TlDySe2 (R-3m): calculated and measured properties

Density. Experiment gives 7.44 g/cm³ (α-NaFeO2 type, X-ray). Calculations give 7.68 g/cm³ with r²SCAN+rVV10, 7.875 g/cm³ with GGA-PBEsol, 7.53 g/cm³ with r²SCANh, 7.96 g/cm³ with HSE06+D3, 7.51 g/cm³ with r2SCAN meta-GGA and 7.48 g/cm³ with HSE06 hybrid DFT.

Lattice constant c. Experiment gives 23.08 Å (α-NaFeO2 type) and 23.13 Å (α-NaFeO2 type). Calculations give 22.66 Å with GGA-PBEsol.

Lattice constant a. Measurements give 4.19 Å (α-NaFeO2 type). Calculations give 4.113 Å with GGA-PBEsol.